Computed values

crystal  theory  remark  rate per path of descending the step by a hop (25 °C) [s⁻¹]  rate per path of descending the step by a hop (100 °C) [s⁻¹]  rate per path of descending the step by a hop (250 °C) [s⁻¹]  rate per path of descending the step by a hop (400 °C) [s⁻¹]
a single Fe adatom at a close-packed step of Nb(110)  transition-state theory on RPBE with PBEsol's prefactor  the same calculation in r2SCAN+rVV10 missed its lab check on barriers; the adatom is metastable, as it's lower once it enters or rearranges the surface; the slab's magnetism may be an artefact  1.7e-05  0.049  430  65000
single Ru adatom at a close-packed step of Ag(100)  transition-state theory on RPBE with r2SCAN+rVV10's prefactor  the same calculation in r2SCAN+rVV10 missed its lab check on barriers; the adatom is metastable, as it's lower once it enters or rearranges the surface  0.00020  0.38  2100  250000